DFT results

- HfNbLiCuSn4 (space group Pmm2), on the lattice of HfZrLiCuSn4: r2SCAN reflectivity at 589 nm 55.70 %, real refractive index (589 nm) 3.560, k (589 nm) 3.370, real refractive index (193 nm) 1.017, k (193 nm) 2.603
- WSb2 (space group Pa-3): WC near-Fermi-level density of states (DOS, window half-width ≈ 0.4 eV) 1.455 states/eV per atom
- SnSrS3 (space group Pm-3m): r2SCAN-L computed bandgap energy 0.0 eV
- Fe4RuMn5 (space group P4/mmm): SevenNet-l3i5 (machine-learned potential) (remark: doubtful: it relaxed to a cell whose proportions differ from the given one's by over 8%) G_VRH 68.73 GPa, Young's modulus (Voigt–Reuss–Hill average) 183.4 GPa, elastic stiffness c11 218.6 GPa, elastic stiffness c12 206.4 GPa, elastic stiffness c13 142.0 GPa, elastic stiffness c33 245.8 GPa
- PbHgSSe (space group P2/m), at 3 GPa: PBEsol V/N 23 Å³/atom
- SnC (space group P63mc), -0.8% [11-20] uniaxial strain: optB88-vdW V/N 17 Å³/atom
- UNBr (space group P4/nmm): LDA magnetic moment 0.7 μ_B/atom
- MnP-type MoAs, shear strain of +4.5% between the [001] and [010] directions: PBEsol near-Fermi-level density of states (DOS, window half-width ≈ 0.2 eV) 0.588 states/eV per atom, E_strain 7.176 meV per atom, σ_shear 3.006 GPa